Computed values

Compound; Case; Method; Remark; Result
bare RuAl(110); "surface Ru atom (bonded to H, 6 Al and 4 Ru, and to C and Ru of the adsorbate; 0.2 Å above the adsorbate-free surface's top heavy atom) beside intact adsorbed (2,4-dimethylpentadienyl)(ethylcyclopentadienyl)ruthenium, coverage 1.00 per nm²"; r2SCAN+rVV10; partly dissociated, with a bond stretched by over 18%; "length of the Ru–H bond 1.78 Å; minimum bond distance r_min(Ru–Al) 2.53 Å; Ru-Al bond length (max) 2.69 Å; lower end of the Ru–Ru bond-length range 2.93 Å; maximum Ru–Ru bond length 3.17 Å; d(Ru–C_ads) 2.22 Å"
bare Ru(0001); "surface Ru atom (bonded to H and 9 Ru, and to C of the adsorbate; level with the adsorbate-free surface's top heavy atom; one of 2 alike) beside intact adsorbed NiCp2, coverage 0.99 per nm²"; r2SCAN+rVV10; partly dissociated, with a bond stretched by over 18%; "length of the Ru–H bond 1.92 Å; lower end of the Ru–Ru bond-length range 2.58 Å; maximum Ru–Ru bond length 2.76 Å; d(Ru–C_ads) 2.28 Å"